Computed values

compound & system & method & remark & reaction energy of the ligand's uptake [eV] \\
\hline
LaF$_3$(0001) facet & reaction La(tfac)2* + F* + Htfac(g) → La(tfac)3* + HF(g) (tfac = trifluoroacetylacetonate) at a top La atom (originally bonded to 9 F), 1.33 nm² cell & RPBE//r²SCAN+rVV10 & not checked against measurements; a state may be metastable & 2.19 \\